Computed values

LAK with a full core hole on r²SCAN geometries run on melt-quenched amorphous InGaZnO4 (quench rate 270 K/ps), mean spectrum of 32 random O atoms, non-defective, convolved with a 1 eV broadening function, energies calibrated using the peak observed for ZnO (remark: not checked against measurements; a learned potential made the glass) finished: O K-edge XAS cross section at the maximum of the sole peak = 0.90 Mb